Simulation summary

Formula, Symmetry, Case, experiment, Functional, Remark, Result
In2Mg7(11-20) surface, "P-31m, trigonal", thickness t = 5.5 Å, -, r²SCAN, -, average nearest-neighbour interatomic distance 2.903 Å; separation of the film's two opposite outermost atomic planes 3.487 Å; shortest interatomic distance d_min 2.874 Å
Ni6TiGe6, "P6/mmm, hexagonal", -, -, PBEsol, -, lattice parameter along the a axis 5.000 Å; c-axis length 7.688 Å; volumetric mass density 8.337 g/cm³; average nearest-neighbour interatomic distance 2.434 Å; shortest interatomic distance d_min 2.397 Å
Al6CuPd5, "P2/m, monoclinic", "neutral H in an interstitial position, 24-atom simulation cell", -, PBEsol, -, maximum host-atom displacement 0.204 Å
RuB(100) surface, "I41md, tetragonal", thickness t = 8.5 Å, -, rev-vdW-DF2, -, work function 4.95 eV
Mn2Fe2Co3, Imm2, "(100) surface, 3.6 Å film", -, PBEsol+DMFT, -, largest screened d-shell local moment in the paramagnetic phase 3.779 μB; largest instantaneous d-shell magnetic moment 3.889 μB
chalcopyrite ZnGeP2, "I-42d, tetragonal", -, "band gap 2.2 eV (chalcopyrite, 0 K, direct)", HSE06, -, theoretical widest gap in the density of states around E_F 1.900 eV; theoretical electronic gap between occupied and empty levels 1.900 eV
CuO, "P42/mmc, tetragonal", "substitutional Bi on the Cu site, site fraction 1/16", -, HSE06, -, substitution energy 0.13 eV
Pd3Ge, Pnma, "(010) surface, 3.9 Å film", -, PBEsol, -, density of states within about 0.2 eV of the Fermi energy 0.506 states/eV per atom
Al3AgAs2Te2, "P-4m2, tetragonal", "substitutional S on the Te site, site fraction 1/8", -, PET-MAD-S 1.6 (machine-learned potential), -, substitution energy -0.88 eV
RhMo2Ta3, "P4/mmm, tetragonal", "substitutional W on the Mo site, site fraction 1/8", -, PBEsol, -, density of states within about 0.4 eV of the Fermi energy 0.651 states/eV per atom
Al2Co2Ge, "P-3m1, trigonal", "neutral Co self-interstitial, vs. pure elements, 30 atoms/cell", -, HSE06, doubtful: it includes the strain energy of another functional's geometry, defect formation energy -1.31 eV
ScOF, Fddd, "Ti substituting for Sc, 1 in 8", -, r²SCAN, -, total spin moment per cell 1 μB; largest atomic spin magnetic moment 0.760 μB
Ga2AlLi3O6(010) surface, "Cm, monoclinic", thickness t = 13.8 Å, -, LDA, -, theoretical band gap E_g 1.58 eV
V3Si2, P4/mbm, "(100) surface, 9.5 Å film", -, MS1, -, density of states within about 0.2 eV of the Fermi energy 0.700 states/eV per atom
Sc2AsSe, "P63/mmc, hexagonal", -, -, mBEEF, -, density of states within about 0.4 eV of the Fermi energy 0.428 states/eV per atom
Hf2ZrTaSi2, Fmm2, -, -, PBEsol, -, θ_D from the mean sound velocity 410.2 K
CdAg4Ge2S7, "Cc, monoclinic", "substitutional Br on the S site (site 6 of 7), site fraction 1/14", -, LDA, "doubtful: the moment doesn't fit the electron count, so bands are partly filled on this k-mesh", total spin moment per cell 0.889 μB; largest atomic spin magnetic moment 0.185 μB
SrSbO2Cl(100) surface, "Cmcm, orthorhombic", thickness t = 11.3 Å, -, HSE06, -, theoretical band gap E_g 2.87 eV
L12 MnPt3, Pm-3m, "(311) surface, 4.7 Å film", -, r²SCAN, -, density of states within about 0.2 eV of the Fermi energy 0.912 states/eV per atom; degree of spin polarisation around E_F 23.10 %; largest atomic spin magnetic moment 4.144 μB
GaPdSc, "Pnma, orthorhombic", -, -, LDA, doubtful: it includes the strain energy of another functional's geometry, formation energy from the elements -0.89 eV per atom
SnAu2SrSe3S, "P1, triclinic", -, -, PBEsol, doubtful, electron band mass 0.40 mₑ
VB3, R-3m, "neutral B interstitial, 32-atom cell, V-rich", -, MACE-MPA-0 (machine-learned potential), -, defect formation energy 1.95 eV
W2C(11-20) surface, "P-31m, trigonal", thickness t = 7.8 Å, -, r²SCAN, -, specific surface energy 3.44 J/m^2
W3Ta3C2N4, "P3m1, trigonal", -, -, HSE06, -, density of states within about 0.4 eV of the Fermi energy 0.129 states/eV per atom
InAgAu(110) surface, "I4mm, tetragonal", thickness t = 7.6 Å, -, HSE06, -, density of states within about 0.2 eV of the Fermi energy 0.348 states/eV per atom
InSb, "P3m1, trigonal", "substitutional Ge on the Sb site, site fraction 1/18", "undoped InSb (zincblende, F-43m): band gap 0.17 eV (300 K)", HSE06, -, theoretical widest gap in the density of states around E_F 0.274 eV; theoretical electronic gap between occupied and empty levels 0.000 eV
WSeTe, "Pmmn, orthorhombic", "two-dimensional structure, N = 2 layers", -, LDA, -, valence band maximum below the vacuum level 4.88 eV
In2La6Sb, "P-62m, hexagonal", -, -, LDA, doubtful: it includes the strain energy of another functional's geometry, formation energy from the elements -0.52 eV per atom
Ti3Ni4Ge2SnSi, "Imm2, orthorhombic", -, -, HSE06, -, theoretical band gap E_g 0.00 eV
CoScBN, "P4/nmm, tetragonal", -, -, PBEsol, -, density of states within about 0.4 eV of the Fermi energy 0.365 states/eV per atom
ZnLaSbS, "R-3m, rhombohedral", "substitutional P on the Sb site, site fraction 1/8", -, optB86b-vdW, doubtful: it includes the strain energy of another functional's geometry, substitution energy -0.10 eV
GaZnMn4C2(11-20) surface, "P-6m2, hexagonal", thickness t = 5.7 Å, -, PBEsol, -, average nearest-neighbour interatomic distance 2.039 Å; separation of the film's two opposite outermost atomic planes 4.268 Å; shortest interatomic distance d_min 1.848 Å